{"formula": "RuIr3O8", "sg": "#71", "case": "-3% biaxial strain in the (100) plane", "xc": "r²SCAN", "cell length a [Å]": 6.445, "lattice constant b [Å]": 6.172, "lattice constant c [Å]": 6.176, "density ρ [g/cm^3]": 10.89, "nearest-neighbor distance averaged over all atoms [Å]": 1.922, "shortest Ir–neighbor distance in the first coordination shell [Å]": 1.924}
{"formula": "K3MoTe4", "sg": "#217", "xc": "MACE-MPA-0 (machine-learned potential)", "formation energy [eV per atom]": -0.60}